Relaxed structures from a DFT study of interstitial O near the interface of orthorhombic Hf0.5Zr0.5O2(100) on amorphous Al2O3

They can include metastable forms and reference structures, such as a clean host or a free molecule. Learned potentials proposed many of the starting structures, and made any amorphous part.

A periodic cell (Al54Hf25O181Zr25), relaxed in r2SCAN:
285
Lattice="11.3069 0 0 0.0483 11.343 0 0 0 24.4208" pbc="T T T"
O 6.184 1.587 0.11
O 7.088 3.966 0.087
O 3.61 8.187 0.116
O 7.507 8.686 0.102
O 4.466 10.774 0.091
O 1.37 3.408 0.159
O 4.67 4.478 0.228
O 8.607 6.118 0.152
O 10.061 10.082 0.379
O 8.913 2.171 0.455
O 11.111 6.444 0.51
O 1.786 10.992 0.529
Zr 6.397 11.093 0.947
Zr 1.892 1.653 1.143
Zr 4.129 6.391 1.058
Zr 8.852 4.264 1.153
Zr 11.082 8.316 1.225
Hf 1.066 5.067 1.419
Hf 9.846 0.625 1.549
Hf 5.522 3.042 1.47
Hf 7.532 7.22 1.5
Hf 3.228 9.739 1.46
O 3.768 1.821 1.799
O 8.146 10.948 1.957
O 10.64 4.023 2.054
O 1.531 8.596 2.055
O 5.914 6.173 2.226
O 9.425 7.928 2.412
O 0.389 1.147 2.497
O 2.781 5.644 2.53
O 5.067 10.217 2.465
O 7.292 3.416 2.581
O 6.04 1.223 2.724
O 3.847 8.004 2.728
O 1.619 3.399 2.78
O 8.356 5.676 2.785
O 10.548 10.294 2.854
O 0.357 6.406 3.087
O 7.075 8.549 3.094
O 2.619 10.949 3.123
O 9.36 1.771 3.205
O 4.857 3.944 3.221
Zr 4.324 0.649 3.733
Zr 8.774 9.683 3.707
Zr 11.127 2.901 3.786
Zr 2.097 7.443 3.786
Zr 6.578 5.127 3.867
Hf 7.529 1.859 4.098
Hf 3.054 4.095 4.119
Hf 9.867 6.382 4.062
Hf 5.31 8.67 4.081
Hf 0.774 10.921 4.098
O 3.157 2.03 4.629
O 9.979 4.354 4.647
O 0.916 8.881 4.623
O 7.685 11.131 4.617
O 5.421 6.621 4.695
O 0.117 1.296 5.134
O 2.397 5.84 5.129
O 9.194 8.111 5.08
O 4.658 10.402 5.105
O 6.897 3.547 5.214
O 5.791 1.31 5.426
O 1.29 3.566 5.394
O 8.075 5.843 5.371
O 3.533 8.152 5.369
O 10.331 10.395 5.424
O 8.82 2.049 5.824
O 11.11 6.586 5.794
O 6.609 8.87 5.79
O 4.311 4.288 5.858
O 2.053 11.101 5.859
Zr 1.943 1.814 6.429
Zr 8.718 4.098 6.422
Zr 4.221 6.374 6.399
Zr 10.984 8.656 6.383
Zr 6.479 10.913 6.417
Hf 9.956 0.649 6.729
Hf 0.938 5.156 6.706
Hf 7.78 7.439 6.686
Hf 3.24 9.724 6.723
Hf 5.441 2.865 6.818
O 3.742 1.699 7.324
O 10.563 3.99 7.274
O 6.075 6.334 7.27
O 1.517 8.615 7.256
O 8.284 10.88 7.306
O 2.707 5.696 7.719
O 0.439 1.124 7.75
O 7.245 3.43 7.803
O 9.533 7.953 7.755
O 4.994 10.239 7.759
O 3.885 7.968 7.947
O 1.592 3.433 8.041
O 8.44 5.703 7.989
O 10.592 10.23 8.008
O 6.064 1.208 8.199
O 0.365 6.255 8.438
O 7.197 8.576 8.393
O 9.387 1.801 8.488
O 4.884 4.098 8.473
O 2.639 10.781 8.644
Zr 6.627 5.194 9.025
Zr 2.081 7.43 8.973
Zr 11.104 2.903 9.058
Zr 8.838 9.722 9.094
Hf 5.41 8.578 9.246
Zr 4.301 0.543 9.257
Hf 3.062 4.152 9.336
Hf 0.721 10.821 9.302
Hf 9.902 6.415 9.359
Hf 7.591 1.887 9.453
O 5.38 6.625 9.836
O 0.749 8.739 9.778
O 3.3 2.205 9.902
O 7.762 11.223 9.936
O 10.024 4.381 9.965
O 0.222 1.252 10.314
O 2.407 5.842 10.299
O 6.94 3.623 10.406
O 9.357 8.117 10.43
O 5.025 10.175 10.382
O 8.085 5.889 10.56
O 3.4 8.207 10.566
O 10.207 10.485 10.645
O 1.343 3.551 10.73
O 5.888 1.344 11.014
O 6.948 8.873 10.981
O 8.955 2.087 11.16
O 4.377 4.481 11.172
O 11.162 6.62 11.219
O 3.483 0.251 11.277
O 1.365 10.576 11.37
Zr 1.982 1.533 11.49
Zr 4.154 6.54 11.61
Zr 11.126 8.826 11.635
Zr 8.687 4.163 11.662
Zr 6.652 10.764 11.658
Hf 0.947 5.141 11.921
Hf 7.977 7.415 11.989
Hf 3.182 9.758 11.952
Hf 10.115 0.702 12.146
Hf 5.272 3.009 12.08
O 6.015 6.764 12.377
O 10.554 4.17 12.615
O 3.427 2.28 12.723
O 8.433 10.923 12.743
O 2.486 6.129 12.811
O 1.451 8.559 12.927
O 0.505 1.655 12.964
O 7.085 3.262 12.956
O 8.361 5.673 13.151
O 9.739 8.079 13.151
O 4.129 8.186 13.195
O 10.856 10.354 13.353
O 5.641 10.757 13.509
O 7.434 8.461 13.709
O 9.52 2.042 13.861
Al 11.051 3.034 13.919
O 1.42 3.996 13.947
Al 5.78 7.778 13.914
O 2.888 10.507 13.882
Al 8.986 9.668 14.009
Al 2.943 3.032 14.213
O 4.479 3.922 14.16
Al 1.998 7.219 14.152
Al 1.188 9.969 14.241
Al 7.974 2.68 14.323
O 0.326 6.403 14.55
Al 7.713 5.671 14.783
O 5.986 6.154 14.848
Al 10.167 7.357 14.787
Al 6.487 0.01 14.916
Al 4.245 10.07 15.01
Al 4.5 5.264 15.238
O 7.021 1.629 15.288
O 8.022 10.499 15.321
O 8.086 4.064 15.419
O 2.81 5.955 15.383
O 1.622 8.49 15.367
O 5.376 8.633 15.445
Al 0.97 4.983 15.462
O 10.146 8.992 15.513
O 2.385 2.178 15.552
O 10.821 3.888 15.597
O 0.817 11.022 15.688
O 8.904 6.58 15.752
O 5.099 0.006 15.961
Al 1.692 0.979 16.518
O 3.288 9.953 16.532
Al 9.372 3.942 16.665
Al 11.119 9.945 16.651
Al 7.313 1.892 17.034
O 4.454 4.903 16.969
Al 6.15 8.158 17.003
Al 2.288 8.658 17.012
Al 8.341 10.239 17.021
O 9.076 2.255 17.191
O 1.219 5.223 17.255
O 6.653 6.446 17.435
O 7.886 8.597 17.388
Al 2.962 5.675 17.539
O 9.916 10.866 17.534
Al 4.361 11.001 17.544
O 7.355 0.242 17.731
O 6.47 3.183 17.691
Al 8.565 6.856 17.704
O 0.499 1.459 17.756
O 3.142 7.389 17.829
O 2.801 0.648 17.865
Al 5.979 4.809 17.878
O 0.804 9.171 17.889
O 8.991 5.041 17.991
O 5.346 9.382 17.96
Al 10.142 1.213 18.175
O 10.356 7.131 18.266
Al 0.239 5.838 18.619
O 5.091 0.322 19.008
Al 1.66 1.093 19.186
O 3.137 5.34 19.343
Al 0.07 8.319 19.335
Al 6.906 0.102 19.451
O 1.235 6.974 19.521
O 5.905 4.881 19.642
Al 5.023 9.175 19.646
O 10.169 2.101 19.742
O 7.997 6.785 19.715
O 1.678 2.842 19.77
O 10.854 4.716 19.784
Al 3.074 7.233 19.816
O 5.005 7.441 19.906
O 3.246 9.194 19.874
Al 9.048 5.118 19.973
O 0.538 11.204 19.993
O 8.743 0.147 20.068
O 9.843 8.893 20.14
O 6.795 1.633 20.348
O 8.123 3.687 20.335
Al 3.053 3.874 20.277
Al 6.322 6.41 20.331
O 4.454 2.838 20.368
Al 0.068 3.173 20.407
O 6.419 10.018 20.358
O 2.784 0.543 20.51
Al 4.467 1.081 20.455
Al 6.28 3.366 20.542
Al 8.585 1.95 20.635
Al 10.246 10.595 20.66
Al 2.065 10.246 20.756
O 0.838 8.938 20.98
Al 8.911 7.694 21.147
O 9.32 5.988 21.572
O 3.039 7.171 21.822
O 5.01 0.3 21.978
O 2.506 4.298 21.957
O 7.738 8.698 22.034
O 0.199 2.745 22.116
O 6.419 6.225 22.074
Al 6.326 10.301 22.107
O 6.245 3.496 22.33
O 8.737 2.046 22.397
O 0.46 6.358 22.443
Al 0.269 8.119 22.418
O 2.777 10.106 22.429
O 10.302 10.567 22.412
O 5.294 8.893 22.548
Al 2.117 5.905 22.657
Al 3.591 8.563 22.812
Al 1.774 2.978 22.918
O 9.863 7.99 22.904
Al 3.639 0.15 23.106
Al 6.582 7.767 23.1
Al 10.052 5.998 23.298
O 2.716 1.601 23.388
Al 10.172 2.465 23.412
Al 6.04 4.968 23.424
Al 8.838 9.584 23.41
O 7.433 10.876 23.387
Al 7.332 2.472 23.459
O 10.016 4.218 23.771
O 0.809 8.941 23.839
Al 0.235 10.684 23.828
O 11.118 1.107 24.245
O 5.902 6.679 24.324
O 2.4 5.843 24.385

A periodic cell (Al108Hf50O363Zr50, charge -1, net moment 1 μB), relaxed in HSE06:
571
Lattice="11.3553 11.343 0 -11.2586 11.343 0 0 0 24.4208" pbc="T T T"
O 7.163 15.308 0.042
O -7.69 8.176 0.12
O 3.615 8.172 0.115
O -3.767 8.672 0.103
O 7.542 8.665 0.101
O -6.825 10.779 0.095
O 4.481 10.779 0.088
O -5.055 12.942 0.099
O 6.25 12.945 0.085
O -4.147 15.309 0.057
O 1.379 3.393 0.166
O -2.677 6.103 0.17
O 1.432 14.736 0.167
O -6.557 15.836 0.233
O 4.752 15.841 0.227
O -2.626 17.444 0.172
O -1.232 10.069 0.39
O 10.079 10.066 0.392
O -0.17 6.458 0.513
O -9.497 10.99 0.518
O 1.809 10.991 0.509
O -2.287 13.527 0.488
O 9.037 13.529 0.498
O -0.121 17.8 0.515
Zr 6.411 11.118 0.945
Zr -4.897 11.116 0.95
Zr -2.437 4.245 1.149
Zr 4.147 6.385 1.057
Zr -9.346 12.984 1.132
Zr 1.961 12.982 1.131
Zr 4.196 17.729 1.057
Zr -0.203 8.31 1.232
Zr -2.389 15.59 1.153
Zr -0.153 19.653 1.232
Hf 1.077 5.066 1.418
Hf 1.128 16.409 1.418
Hf -3.748 7.212 1.505
Hf -8.058 9.735 1.464
Hf 3.25 9.734 1.457
Hf -5.719 14.389 1.469
Hf 5.589 14.39 1.459
Hf -3.701 18.553 1.505
Hf -1.39 11.96 1.551
Hf 9.921 11.959 1.55
O -7.48 13.175 1.8
O 3.828 13.177 1.792
O -3.152 10.962 1.958
O 8.157 10.962 1.953
O -0.657 4.057 2.076
O 1.54 8.614 2.07
O -0.609 15.396 2.076
O 1.588 19.957 2.075
O -5.377 6.188 2.233
O 5.93 6.187 2.238
O -1.856 7.927 2.418
O -1.805 19.267 2.418
O 0.42 1.145 2.485
O 2.798 5.649 2.52
O -6.218 10.222 2.463
O 5.09 10.22 2.45
O 0.464 12.491 2.484
O 2.848 16.992 2.519
O -3.95 14.76 2.563
O 7.357 14.761 2.551
O -7.449 8.009 2.737
O 3.858 8.008 2.731
O -5.206 12.569 2.709
O 6.104 12.568 2.694
O 1.628 3.408 2.786
O -2.939 5.672 2.795
O 1.675 14.752 2.785
O -2.889 17.015 2.799
O -0.754 10.299 2.87
O -0.703 21.639 2.876
O 0.384 6.426 3.087
O -4.203 8.554 3.097
O 7.106 8.555 3.09
O -8.654 10.955 3.115
O 2.649 10.96 3.103
O 0.434 17.764 3.091
O -1.86 13.126 3.205
O 9.452 13.126 3.202
O -6.375 15.302 3.214
O 4.932 15.302 3.206
Zr -2.51 9.66 3.71
Zr 8.8 9.653 3.707
Zr -6.909 11.981 3.73
Zr 4.399 11.983 3.718
Zr -0.155 2.893 3.778
Zr 2.116 7.435 3.786
Zr -0.106 14.238 3.779
Zr 2.165 18.777 3.791
Zr -4.714 5.135 3.861
Zr -4.662 16.475 3.867
Hf 3.077 4.089 4.117
Hf -1.417 6.371 4.075
Hf -5.972 8.653 4.09
Hf 5.337 8.651 4.082
Hf -10.498 10.897 4.105
Hf 0.806 10.901 4.097
Hf -3.695 13.192 4.08
Hf 7.615 13.191 4.068
Hf 3.127 15.433 4.112
Hf -1.365 17.713 4.079
O 0.962 8.87 4.645
O -3.568 11.125 4.627
O 7.749 11.125 4.618
O -8.057 13.373 4.628
O 3.246 13.374 4.62
O -1.278 4.346 4.661
O -5.845 6.624 4.701
O 5.466 6.621 4.707
O -1.23 15.687 4.667
O 1.016 20.208 4.655
O 0.163 1.286 5.118
O 2.424 5.833 5.119
O -2.08 8.106 5.084
O -6.605 10.395 5.114
O 4.705 10.393 5.087
O 0.209 12.632 5.119
O 2.474 17.175 5.12
O -2.026 19.447 5.085
O -4.311 14.883 5.183
O 6.999 14.882 5.165
O 1.331 3.548 5.41
O -3.197 5.833 5.377
O -7.736 8.128 5.387
O 3.572 8.127 5.376
O -0.917 10.375 5.438
O -5.439 12.644 5.378
O 5.868 12.645 5.355
O 1.378 14.895 5.408
O -3.145 17.174 5.385
O -0.859 21.712 5.45
O -0.164 6.581 5.802
O -4.663 8.868 5.794
O 6.654 8.865 5.783
O -9.194 11.098 5.827
O 2.108 11.103 5.818
O -2.401 13.383 5.822
O 8.906 13.378 5.813
O -6.898 15.652 5.838
O 4.412 15.654 5.828
O -0.112 17.922 5.807
Zr -2.549 4.086 6.411
Zr 4.236 6.37 6.408
Zr -0.294 8.636 6.403
Zr -4.792 10.905 6.394
Zr 6.525 10.906 6.376
Zr -9.298 13.132 6.41
Zr 2.007 13.134 6.404
Zr -2.491 15.429 6.422
Zr 4.284 17.712 6.41
Zr -0.239 19.976 6.415
Hf 0.969 5.146 6.726
Hf -3.534 7.423 6.714
Hf -8.039 9.702 6.75
Hf 3.262 9.703 6.732
Hf -1.274 11.964 6.728
Hf 10.036 11.963 6.726
Hf -5.758 14.222 6.749
Hf 5.555 14.224 6.732
Hf 1.019 16.489 6.731
Hf -3.477 18.769 6.714
O -5.221 6.274 7.248
O -0.717 3.987 7.296
O 6.085 6.288 7.266
O 1.54 8.604 7.286
O -2.996 10.847 7.314
O 8.323 10.833 7.316
O -7.471 13.073 7.308
O 3.844 13.065 7.285
O -0.663 15.339 7.311
O 1.591 19.95 7.311
O 0.471 1.112 7.716
O 2.741 5.674 7.702
O 5.053 10.218 7.73
O 0.513 12.459 7.721
O 7.316 14.765 7.726
O 2.789 17.021 7.704
O -1.774 7.956 7.759
O -6.248 10.215 7.795
O -3.987 14.764 7.752
O -1.718 19.296 7.76
O -2.844 5.679 7.987
O -7.402 7.965 8.009
O 3.902 7.961 7.994
O -0.683 10.209 8.02
O -5.113 12.51 8.043
O 6.217 12.495 8.006
O -2.799 17.02 7.993
O -0.61 21.553 8.046
O 1.621 3.397 8.063
O 1.677 14.738 8.053
O 0.392 6.28 8.44
O -4.131 8.525 8.446
O 7.19 8.528 8.445
O 0.447 17.649 8.45
O -8.601 10.822 8.5
O 2.7 10.819 8.501
O -1.831 13.122 8.485
O 9.479 13.118 8.47
O -6.345 15.332 8.491
O 4.963 15.323 8.481
Zr -4.664 5.163 9.005
Zr 2.126 7.378 9.006
Zr 4.473 11.925 9.011
Zr -4.615 16.499 9.015
Zr 2.186 18.723 9.018
Zr -0.187 2.87 9.052
Zr -2.461 9.716 9.088
Zr 8.851 9.725 9.1
Zr -6.857 11.931 9.059
Zr -0.106 14.196 9.077
Hf -10.466 10.811 9.299
Hf 0.82 10.79 9.282
Hf 3.116 4 9.385
Hf -1.403 6.405 9.363
Hf 5.409 8.534 9.379
Hf -5.907 8.578 9.413
Hf -3.629 13.197 9.417
Hf 7.677 13.185 9.416
Hf 3.164 15.331 9.385
Hf -1.353 17.734 9.364
O -5.908 6.544 9.83
O 5.385 6.521 9.841
O 0.86 8.739 9.844
O 3.261 13.295 9.921
O 1.006 20.152 9.93
O -1.198 4.384 10.003
O -3.591 11.18 9.967
O 7.732 11.165 10.001
O -8.044 13.311 9.959
O -1.149 15.713 10.002
O 2.461 5.735 10.242
O 2.528 17.07 10.243
O 0.232 1.196 10.27
O 0.302 12.534 10.296
O -4.197 14.94 10.331
O 7.169 14.957 10.279
O -1.994 8.132 10.419
O 4.801 10.288 10.358
O -1.94 19.461 10.419
O -3.219 5.904 10.545
O -6.552 10.339 10.514
O -3.174 17.235 10.548
O 10.327 10.437 10.644
O -1.011 10.451 10.624
O 1.323 3.48 10.732
O -7.76 8.057 10.673
O 3.52 8.077 10.672
O -5.503 12.704 10.726
O 5.882 12.749 10.661
O 1.407 14.793 10.729
O -4.503 8.913 10.999
O 6.785 8.9 11.016
O -0.177 6.626 11.185
O 1.824 10.712 11.185
O -9.186 10.924 11.201
O -2.339 13.373 11.156
O 8.976 13.375 11.152
O -6.885 15.587 11.24
O 4.476 15.584 11.216
O -0.107 17.948 11.178
Zr 2.038 12.741 11.536
Zr -9.401 12.899 11.54
Zr -2.686 4.165 11.647
Zr -0.212 8.788 11.638
Zr 4.175 17.615 11.648
Zr 4.092 6.3 11.651
Zr -4.772 10.872 11.703
Zr 6.415 10.872 11.703
Zr -2.618 15.506 11.653
Zr -0.187 20.094 11.655
Hf 0.79 5.06 11.888
O 4.008 11.61 11.91
Hf 0.875 16.366 11.879
Hf -3.409 7.434 11.962
Hf -3.387 18.766 11.967
Hf -7.909 9.538 12.119
Hf 3.361 9.581 12.139
Hf 10.011 11.938 12.193
Hf -1.203 11.976 12.165
Hf 5.311 14.017 12.232
Hf -5.944 14.075 12.242
O -5.391 6.872 12.341
O 5.898 6.854 12.348
O -0.797 15.468 12.65
O -0.861 4.137 12.655
O 2.345 5.925 12.74
O -2.865 10.716 12.699
O 8.412 10.676 12.721
O 2.413 17.275 12.735
O 1.479 8.529 12.832
O -7.861 13.327 12.771
O 3.348 13.583 12.805
O 1.563 19.887 12.794
O 0.352 1.638 12.926
O 0.485 12.994 12.908
O 7.096 14.742 12.925
O -4.149 14.709 12.954
O -2.99 5.719 13.094
O -1.609 8.1 13.119
O -2.943 17.046 13.097
O -1.58 19.435 13.127
O -0.143 21.693 13.121
O 5.253 9.721 13.246
O -6.094 9.785 13.187
O -0.228 10.36 13.158
O -5.178 12.249 13.218
O 6.215 12.283 13.241
O -7.485 7.711 13.443
O 3.8 7.706 13.447
O -3.894 8.289 13.823
O -1.926 1.993 13.893
Al -0.373 2.985 13.936
O 1.35 3.865 13.92
Al -5.662 7.848 13.882
Al 5.624 7.836 13.89
O 7.41 8.216 13.868
O -8.43 10.451 13.903
O -1.804 13.326 13.903
Al -0.269 14.33 13.941
O 1.371 15.295 13.949
O 2.849 10.412 13.956
Al 2.098 7.16 14.061
Al -2.594 9.539 14.059
Al 8.658 9.508 14.084
O -6.855 15.143 14.143
Al 2.16 18.513 14.053
Al 2.878 2.909 14.197
Al 1.172 9.896 14.227
O 4.47 15.195 14.222
Al 1.254 21.265 14.194
Al 7.897 14.068 14.333
Al 2.898 14.389 14.271
Al -3.319 14.078 14.357
O 0.305 6.369 14.474
O 0.351 17.759 14.501
Al -3.626 5.755 14.736
Al -1.128 7.364 14.732
Al -3.584 17.103 14.742
Al -1.099 18.716 14.745
O -5.362 6.135 14.804
O 5.924 6.079 14.793
Al -4.849 11.67 14.839
Al 6.451 11.659 14.859
Al 4.215 9.915 15.034
Al -7.09 9.957 15.012
Al 4.472 5.179 15.203
Al 4.537 16.588 15.232
O 1.564 8.411 15.323
O 7.777 10.542 15.286
O -3.505 10.561 15.26
O 1.642 19.79 15.292
O -3.247 4.142 15.394
Al 0.95 4.958 15.404
O 2.748 5.807 15.367
O -1.26 9.054 15.412
O -3.179 15.493 15.414
Al 0.963 16.347 15.432
O 2.801 17.193 15.384
O -1.235 20.407 15.411
O -6.023 8.548 15.495
O 5.267 8.497 15.522
O -4.239 13.151 15.485
O 7.03 13.152 15.515
O -0.525 3.872 15.581
O -10.53 10.982 15.642
O -8.901 13.445 15.567
O 2.334 13.511 15.584
O -0.479 15.23 15.6
O -2.382 6.6 15.731
O 0.777 10.977 15.665
O -2.34 17.944 15.747
O -6.23 11.324 15.814
O 5.058 11.305 15.814
O -8.062 9.943 16.534
Al -9.59 12.242 16.514
Al 1.694 12.267 16.515
Al -1.967 4 16.633
O 3.246 9.911 16.558
Al -0.288 9.96 16.609
Al -0.243 21.312 16.587
Al -1.909 15.343 16.66
O 4.442 4.896 16.957
Al 6.125 8.143 17.017
Al -5.178 8.158 16.998
Al 2.202 8.63 16.973
Al -3.088 10.308 16.955
Al 8.216 10.302 16.977
O 4.498 16.282 16.978
Al 2.257 19.994 16.953
O 1.153 5.219 17.227
Al -3.933 13.331 17.183
Al 7.368 13.337 17.202
O 1.2 16.589 17.241
O -2.236 2.34 17.266
O -3.444 8.635 17.329
O 7.861 8.628 17.35
O -2.185 13.676 17.279
O -4.654 6.473 17.44
O -4.609 17.801 17.444
Al 2.91 5.65 17.474
O -1.49 10.905 17.455
O 9.82 10.913 17.451
Al -6.96 11.003 17.498
Al 4.336 10.995 17.502
Al 2.957 17.022 17.483
Al -2.751 6.881 17.667
Al -2.704 18.221 17.68
O 0.479 1.392 17.751
O 3.074 7.367 17.791
O 0.711 9.163 17.836
O -3.952 11.639 17.759
O 7.365 11.644 17.776
O 2.831 11.98 17.849
O 0.513 12.731 17.769
O 3.122 18.74 17.792
O 0.758 20.513 17.814
O -5.96 9.419 17.936
O 5.355 9.418 17.945
O -8.469 11.972 17.866
O -4.817 14.566 17.885
O 6.491 14.576 17.913
Al -5.323 16.2 17.912
Al 5.992 16.217 17.921
O -2.339 5.078 17.981
O -2.281 16.422 18.002
Al -1.189 1.224 18.171
Al -1.154 12.552 18.201
O -0.986 7.141 18.271
O -0.937 18.493 18.277
Al 0.204 5.839 18.6
Al 0.253 17.198 18.617
O -6.2 11.648 19.006
O 5.105 11.653 19
Al -9.62 12.418 19.181
Al 1.688 12.42 19.179
O 3.092 5.329 19.302
Al 0.036 8.323 19.321
O 3.136 16.691 19.308
Al 0.086 19.685 19.314
O 1.199 6.981 19.503
Al -4.373 11.447 19.471
Al 6.927 11.442 19.482
O 1.25 18.345 19.506
Al -6.318 9.218 19.619
Al 4.985 9.204 19.622
O -3.331 6.807 19.732
O -5.405 16.277 19.679
O 5.9 16.293 19.685
O -3.284 18.148 19.735
O -1.144 2.078 19.763
O 1.654 2.828 19.759
O -0.477 4.709 19.767
Al 3.043 7.226 19.763
O 3.21 9.188 19.844
O -1.089 13.438 19.776
O 1.709 14.176 19.759
O -0.42 16.064 19.783
Al 3.093 18.589 19.77
O -6.326 7.481 19.879
O 4.979 7.466 19.876
O -8.093 9.202 19.851
Al -2.282 5.132 19.956
O -10.786 11.183 19.992
O 0.523 11.183 19.997
Al -2.23 16.476 19.965
O -1.48 8.898 20.148
O -2.516 11.501 20.056
O 8.769 11.489 20.093
O -1.43 20.245 20.148
Al 3.081 15.225 20.249
O -3.197 3.689 20.316
Al 3.029 3.871 20.252
O -6.826 14.175 20.343
O 4.479 14.181 20.331
O -3.151 15.037 20.325
Al 0.051 3.173 20.406
Al -5.005 6.468 20.353
Al 6.301 6.454 20.35
O -4.912 10.021 20.367
O 6.381 10.016 20.371
Al -6.822 12.42 20.45
Al 4.487 12.424 20.446
O -4.471 12.974 20.368
O 6.826 12.975 20.37
Al 0.11 14.526 20.412
O -8.502 11.882 20.515
O 2.809 11.875 20.506
Al -4.998 14.721 20.486
Al 6.307 14.726 20.465
Al -2.682 13.307 20.646
Al 8.618 13.298 20.645
Al -1.072 10.589 20.669
Al 10.23 10.594 20.674
Al -9.259 10.238 20.757
Al 2.048 10.232 20.75
O 0.82 8.93 20.98
O 0.869 20.283 20.983
Al -2.405 7.692 21.153
Al -2.356 19.038 21.151
O -1.988 5.986 21.567
O -1.942 17.332 21.573
O 3.031 7.163 21.813
O 3.08 18.515 21.816
O 2.487 4.287 21.941
O 2.541 15.636 21.941
O -3.568 8.715 22.039
O 7.738 8.71 22.038
O -6.269 11.643 21.974
O 5.037 11.644 21.972
O 0.186 2.744 22.118
O -4.887 6.266 22.088
Al -4.997 10.301 22.118
Al 6.305 10.297 22.12
O 0.243 14.094 22.123
O -4.846 17.598 22.087
O -5.037 14.867 22.297
O 6.259 14.88 22.28
Al 0.264 8.109 22.417
O -8.528 10.093 22.426
O 2.78 10.088 22.418
O -1.023 10.558 22.421
O 10.288 10.557 22.426
O -2.536 13.405 22.412
O 8.762 13.409 22.413
Al 0.313 19.456 22.417
O 0.462 6.351 22.451
O 0.511 17.698 22.451
O -6.014 8.893 22.568
O 5.292 8.886 22.567
Al 2.12 5.896 22.653
Al 2.17 17.245 22.653
Al 3.589 8.545 22.807
Al -7.717 8.551 22.812
Al 1.761 2.97 22.915
O -1.447 7.979 22.899
Al 1.819 14.319 22.916
O -1.397 19.324 22.902
Al -4.714 7.787 23.12
Al 6.593 7.779 23.117
Al -7.63 11.482 23.113
Al 3.674 11.479 23.107
Al -1.251 5.995 23.296
Al -1.201 17.34 23.299
Al -1.142 2.464 23.43
Al -2.467 9.577 23.413
Al 8.84 9.574 23.414
O -3.892 10.863 23.404
O 7.413 10.858 23.404
O -8.546 12.941 23.389
O 2.762 12.941 23.385
Al -3.973 13.845 23.404
Al -1.087 13.809 23.427
Al 7.311 13.854 23.378
Al -5.206 16.328 23.417
Al 6.101 16.336 23.411
O -1.273 4.221 23.78
O 0.804 8.935 23.839
Al 0.234 10.672 23.827
O -1.224 15.564 23.783
O 0.857 20.276 23.841
Al 0.286 22.014 23.829
O -0.175 1.088 24.232
O -0.132 12.433 24.235
O -5.385 6.69 24.34
O 5.924 6.685 24.342
O 2.426 5.826 24.378
O 2.474 17.171 24.378
